| formula | symmetry | case | method | calculated E_g^dir [eV] |
|---|---|---|---|---|
| Al2F8Hf | C2/m, #12 | biaxial ε_∥ = -2%, (010) plane | evGW@r2SCAN | 7.676 |
| Al2AuCuTe4 | I-4, #82 | at p = 2 GPa | evGW0@r2SCAN | 1.939 |